Calculated properties

compound; symmetry; experimental value; method; result
strontium zinc oxysulfide; Pbca, orthorhombic; -; r²SCAN shifted to the HSE06 gap; "RI at 589 nm (along a) 2.04; n (E ∥ b, λ = 589 nm) 2.19; RI at 589 nm (along c) 2.06"
Mg5ZnCl12; C2/m; -; r²SCAN+rVV10 shifted to the HSE06 gap; "index of refraction at 589 nm for light polarized perpendicular to the ab-plane 1.73; n (E ∥ b, λ = 589 nm) 1.76; RI at 589 nm (along a) 1.76"
CsLiZnPo₂; I4̄m2, tetragonal; -; r²SCAN shifted to the HSE06 gap + spin-orbit coupling; "ordinary index no at 589 nm (E ⊥ c) 3.22; RI at 589 nm (along c) 2.86"
C₂H₂AgClN₂S₂; P2₁2₁2₁, orthorhombic; -; r²SCAN+rVV10 shifted to the HSE06 gap; "RI at 589 nm (along a) 1.88; n (E ∥ b, λ = 589 nm) 2.20; RI at 589 nm (along c) 2.15"
ZrO2; P42/nmc; ZrO2 (tetragonal, P42/nmc): refractive index 2.05 (film, visible region, approximate); r²SCAN shifted to the HSE06 gap; "ordinary index no at 589 nm (E ⊥ c) 2.24; RI at 589 nm (along c) 2.12"
CaAl2Te4; Cccm; -; r²SCAN+rVV10 shifted to the HSE06 gap; "RI at 589 nm (along a) 3.11; n (E ∥ b, λ = 589 nm) 2.85; RI at 589 nm (along c) 2.85"
RbBa₂US₅; Immm, orthorhombic; -; r²SCAN+rVV10 shifted to the HSE06 gap; "RI at 589 nm (along a) 2.39; n (E ∥ b, λ = 589 nm) 2.34; RI at 589 nm (along c) 2.45"
CaAtBr; C2/m, monoclinic; -; r²SCAN+rVV10 shifted to the HSE06 gap; "refractive index n at 6° from [100] (λ = 589 nm) 1.98; refractive index (589 nm, nearly ⊥ ab plane) 2.00; n (E ∥ b, λ = 589 nm) 2.02"
SnMoF₅; C2/c, monoclinic; -; r²SCAN+U shifted to the HSE06 gap; "n (E ∥ b, λ = 589 nm) 1.75; RI at 589 nm (along a) 1.81; index of refraction at 589 nm for light polarized perpendicular to the ab-plane 1.83"
Ag2TeS; Cm; -; r²SCAN+rVV10 shifted to the HSE06 gap; "n (λ = 589 nm, E at 36° to c) 3.33; n (E ∥ b, λ = 589 nm) 3.26; refractive index n at 49° from [100] (λ = 589 nm) 4.14"
Sr2AgFe2N3; C2/c; -; r²SCAN shifted to the HSE06 gap; "refractive index at 589 nm for light polarized at 10° to b 2.85; refractive index n at 15° from [100] (λ = 589 nm) 3.69; n (λ = 589 nm, E at 13° to c) 3.93"
Li₃Mg₅GeBi₃; R3m, rhombohedral; -; r²SCAN+rVV10 shifted to the HSE06 gap; "ordinary index no at 589 nm (E ⊥ c) 4.20; RI at 589 nm (along c) 4.11"